DFT results

With rev-vdW-DF2//r2SCAN+rVV10, we obtain for the reaction Cl* + Hf(NMe2)4 → NMe2* + HfCl(NMe2)3 (Hf(NMe2)4 = tetrakis(dimethylamido)hafnium) on chlorinated m-HfO2(-111) (2.3 terminal Cl/nm², 6.9 bridging Cl/nm²) (1.31 nm² surface unit cell) (remark: r2SCAN+rVV10 missed its lab check on barriers; a lower path may exist; includes the strain of a crowded layer) an activation barrier relative to the adsorbed state of 1.34 eV and an apparent activation energy relative to the separated reactants of 0.70 eV. Calculations on the reaction Ru(EtCp)2 → C14H17Ru* + H* (by C-H scission, on the surface's metal atoms; Ru(EtCp)2 = bis(ethylcyclopentadienyl)ruthenium) at a full inhibitor layer of phenylphosphonic acid (bound by PhPO3H2 → PC6H6O3* + ½ H2; 4.5 per nm²) on clean (100) surface of TiN (1.78 nm² surface unit cell) with rev-vdW-DF2//r2SCAN+rVV10 (remark: not checked against measurements; from a constrained structure, not a true saddle; its electronic state is in doubt) yield an activation barrier relative to the adsorbed state of 3.83 eV. With r2SCAN+rVV10, we obtain for the reaction C2H3O2* + H2O → AcOH + OH* at a full inhibitor layer of acetic acid (bound by AcOH + OH* → C2H3O2* + H2O; 4.1 per nm²) on a-MoO3 with 4.1 OH/nm² (Mo native oxide model) (1.46 nm² surface unit cell) (remark: this method missed its lab check on layers' densities and losses; from a constrained structure, not a true saddle; one patch of a glass that a learned potential made) an activation barrier relative to the adsorbed state of 0.53 eV and an apparent activation energy relative to the separated reactants of 0.07 eV. Calculations on the reaction Ru(dmpd)2 → Ru(dmpd)* + dmpd* (Ru(dmpd)2 = bis(2,4-dimethylpentadienyl)ruthenium) on amorphous Al2O3 surface with an OH density of 7.2 nm⁻² (2.22 nm² surface unit cell) with optB88-vdW//r2SCAN+rVV10 (remark: r2SCAN+rVV10 missed its lab check on barriers; a higher saddle may lie on the way; an approximate top, which may be no true saddle; one patch of a glass that a learned potential made; other bonds change too; the slab has a lower form) yield an activation barrier relative to the adsorbed state of 2.91 eV and an apparent activation energy relative to the separated reactants of 1.59 eV.